crystal	symmetry	system	functional	adsorption energy of NH₃ at a cation site [eV]
Ti₅PtO₁₂(1 3 1) surface	F222, No. 22	on: cation	r²SCAN+U	-2.38
MnHfB₂O₆(101̄4) surface	R3̄, No. 148	on: cation	r²SCAN+U	-1.65
monoclinic Lu₂O₃(2 0 1̄) surface	-	-	r2SCAN	-0.83
monoclinic ZrO2	P21/c	(11-1) surface	r2SCAN	-1.12
Ti₃MnO₈(0 0 1) surface	P2/m, No. 10	on: cation	r²SCAN+U	-1.25
Ce4PtO9	Fmmm	(133) surface	r2SCAN	-2.33
ZrPtCe₃O₉(1 3 3) surface	Fmmm, No. 69	-	r2SCAN	-2.33
petedunnite (ZnCaSi₂O₆)	C2/c, No. 15	(1 1 0)-oriented surface, on: cation	r2SCAN	-1.18
VIrO₄(1 1 0) surface	Cmcm, No. 63	on: cation	r²SCAN+U	-2.22
Ga2SiO5	Pnnm	(110) surface, on: cation	r2SCAN	-1.56
Pa₂Pt₂Y₂Ce₇O₂₄(1 2 3) surface	Immm, No. 71	-	r2SCAN	-2.40